Calculated properties

G0W0 from r2SCAN + r2SCAN+rVV10 relaxation energies run on monoclinic As2Se3 in P21/c, Au on As's site, on the 4e site with 3 Se neighbours at a mean 2.43 Å (remark: spin-orbit coupling matters here, and is left out; less sure for a partly filled d or f shell; a charge may not be stable; a lower state may be missing; not converged with the cell's size; not checked against measurements) finished: (2+/+) thermodynamic transition level above the valence band edge = 0.38 eV
r2SCAN+rVV10//rev-vdW-DF2 run on reaction Al(N(CH3)2)2(MeCp)* → Al(N(CH3)2)(MeCp)* + N(CH3)2* on Al-terminated D023-ZrAl3(110) (remark: this method puts whole depositions too far uphill) finished: energy change of the surface reaction, each species adsorbed on its own = -0.71 eV
HSE06 ΔSCF on r2SCAN+rVV10 geometries run on clean α-Al2O3(0001) slab, surface O atom (bonded to 3 Al, and to Ta of the adsorbate; 0.2 Å above the adsorbate-free surface's top heavy atom) beside intact adsorbed Ta(NtBu)(NEt2)3, adsorbate coverage of 0.73 per nm² (remark: its lab check passed, but had no case like this; partly dissociated, with a bond stretched by over 18%) finished: BE(O 1s) relative to E_vac of the surface prior to adsorption (single-line experimental calibration) = 535.68 eV, XPS chemical shift of O 1s from the substrate component = 0.44 eV
HISS run on C_O + H near the interface of amorphous Al2O3 on amorphous InGaZnO4, 1.2 Å deep in a-InGaZnO4, measured from interface 1 (remark: one site in one model; includes a wider rearrangement of the stack; an unsure charge correction; its depth differs with its charge; the passivant doesn't stay bonded at the defect; not checked against measurements) finished: binding energy of H relative to a free H atom (positive if bound), charge state +6 before and after binding = 1.57 eV, binding energy with respect to atomic H (positive = exothermic binding) at E_F = E_V of amorphous InGaZnO4 = 5.52 eV, energy required to remove the H atom to a free atom, with the Fermi level at midgap of amorphous InGaZnO4 = 3.74 eV
r2SCAN+rVV10 on rev-vdW-DF2 geometries run on clean monoclinic ZrO2(-111), ordered monolayer of the alcohol C8H18O (R-OH → RO* + H*, R = octyl, H* on a surface anion), 2.25 molecules/nm², 1 per cell (remark: not checked against measurements) finished: reaction energy per molecule relative to the uncoated surface and gas-phase molecules (negative = favorable) = -2.21 eV
DD-PBE0 on HSE06 geometries run on rutile TiO2 in P42/mnm, magnesium at the titanium position complexed with an oxygen-site vacancy (Mg_Ti–V_O), charge +1, spin 1/2, about C1 symmetry, nucleus: O with 2 Ti at 1.99 to 2.24 Å and 1 Mg at 2.00 Å, with the most spin (remark: this charge is never the stable one) finished: ¹⁷O isotropic hyperfine coupling constant = -40.2 MHz, ¹⁷O anisotropic hfi parameter (A∥ − a)/2 = -120 MHz, ¹⁷O C_Q = -12.5 MHz, net unpaired spin inside the atomic Voronoi polyhedron = 0.797 electrons
PBEsol ΔSCF on HSE06 geometries run on Al2O3/Al0.25Ga0.75N(0001), Al atom (bonded to 5 O at 1.78 to 1.89 Å; 1.7 Å from the defect's centre; 4.2 Å into the amorphous Al2O3 from the interface at the Ga face (0001) of Al0.25Ga0.75N) at an O vacancy (charge +2; 2.7 Å into the amorphous Al2O3 from the interface at the Ga face (0001) of Al0.25Ga0.75N) in a stack (remark: atoms' shifts narrowly missed their lab check; one small model of the interface; the glass has partly ordered; the frozen core made Al's shifts 12% off in test molecules) finished: Al 2p core-level shift relative to the same atom in the defect-free structure = 1.38 eV, ΔE_B^initial(Al 2p) vs. the same atom without the defect = 1.37 eV, Al 2p ΔBE, final-state part (with defect minus without, same atom) = 0.01 eV
harmonic transition-state theory on optB88-vdW//rev-vdW-DF2 run on AlH(CH3)2* → AlH(CH3)* + CH3* on Cl-precovered (7.5 nm⁻²) Al/Ni-terminated NiAl(110), periodic surface cell of 0.94 square nanometres (remark: the same calculation in rev-vdW-DF2 missed its lab check on clean surfaces' barriers) finished: log10 of the reverse reaction rate per site in s⁻¹ at unit coverages and 300 °C = 5.2, log₁₀ of the reaction probability per gas-surface collision at 300 °C, without blocking by the layer = 0.0
RPBE run on gallium solute at the Σ3[1-10](111) symmetrical tilt grain boundary in body-centered cubic molybdenum, 1 solute atom per 0.69 nm² (remark: only its sign in r2SCAN was checked against measurements) finished: change in Griffith work of interfacial separation per solute atom (Rice-Wang, negative if embrittling), solute at the energetically preferred site on either fracture surface = -0.85 eV
PBEsol run on α-cristobalite SiO2(101) with a single-silanol density of 4.9 nm⁻², band of the O-H stretch of OH bonded to Si (one mode per cell) at the reacting site after the step O-HfCl3* + iPrOH → O-HfCl2(OiPr)* + HCl (earlier: HfCl4 binds at O-H and loses Cl as HCl), slab model with a cell area of 1.6 nm² (remark: not checked against measurements; another conformer than in r2SCAN+rVV10; the product may have lower forms; rough, from few k-points) finished: absolute IR intensity A per cell (E ∥ surface, both directions summed) = 410 km/mol
r2SCAN run on HfSiO4 in I41/amd, nitrogen at the oxygen position complexed with a silicon-on-hafnium antisite (N_O–Si_Hf), ground-state structure at each charge state q (remark: not checked against measurements) finished: (0/-) thermodynamic transition level above the valence band edge = 1.74 eV, pressure derivative of the (0/-1) level position above the valence-band maximum = 34 meV/GPa, rate of change with pressure of E_C − E_T for the (0/-1) level = -9 meV/GPa
DD-RSH-CAM run on zinc-blende CdS in F-43m, barium at the cadmium position (Ba_Cd) finished: d_min(Ba–S), q = +2 = 2.90 Å, barium displacement from the lattice site in the +2 charge state = 1.47 Å, d_min(Ba–S), q = 0 = 2.88 Å, barium displacement from the lattice site in the 0 charge state = 0.07 Å
HSE06 on r2SCAN geometries run on SiC in P63mc, N_Si at the Si core of the basal-plane 30° Shockley partial dislocation, 4H polytype, Burgers vector 1/3⟨1-100⟩, line along ⟨11-20⟩, glide plane (0001), core structure: glide set, with its core atoms paired along the line, one defect per 12.3 Å of line (remark: the same calculation in r2SCAN missed its lab check in Si) finished: defect–dislocation interaction energy at E_F = E_g/2 above the VBM, attraction counted as positive, charge 0 at the core and +1 in bulk = 2.99 eV, segregation energy to the dislocation for charge state +1, sign chosen so that positive means attraction = 2.88 eV, segregation energy to the dislocation for charge state 0, sign chosen so that positive means attraction = 3.26 eV, segregation energy to the dislocation for charge state -1, sign chosen so that positive means attraction = 3.40 eV
HSE06 run on hexagonal GeO2, aluminum at the germanium position (Al_Ge), charge +1, spin 1, about C2 symmetry, nucleus: Al with 4 O at 1.68 to 1.84 Å, part of the defect, 1.84 Å from the atom with the most spin finished: ²⁷Al quadrupolar coupling constant = -18.7 MHz, electric field gradient asymmetry parameter = 0.37, net unpaired spin inside the atomic Voronoi polyhedron = -0.017 electrons, PAW-sphere s spin population of the atom = -0.006 electrons, p contribution to the site's PAW-sphere spin magnetisation = -0.013 electrons, d contribution to the site's PAW-sphere spin magnetisation = -0.003 electrons
PBEsol on HSE06 geometries run on A-La2O3, nitrogen at the oxygen position complexed with zirconium at the lanthanum position (N_O–Zr_La), charge +3, spin 1/2, on the O site with 4 La at a mean 2.39 Å, about C1 symmetry, nucleus: Zr with 5 O at 2.08 to 2.17 Å and 1 N at 2.25 Å, part of the defect, 2.25 Å from the atom with the most spin finished: C_Q(⁹¹Zr) = -34.6 MHz, net unpaired spin inside the atomic Voronoi polyhedron = 0.001 electrons
r2SCAN + Kubo-Greenwood on PBEsol geometries run on CoSi2 in Fm-3m, atomic site-swapping disorder, long-range order 0.50, with 1 for full order and 0 for random, initialized ferromagnetically, frozen ions, averaged over crystal directions (remark: not checked against measurements; the lattice partly rebuilt itself on relaxing; a cell changed shape, which a film might not allow; not fully relaxed; this functional tends to overestimate metals' moments) finished: residual electrical resistivity of the up-spin subband alone (initial moments taken as spin up) = 370 μΩ cm, spin-down residual resistivity (spin antiparallel to the initial moments) = 500 μΩ cm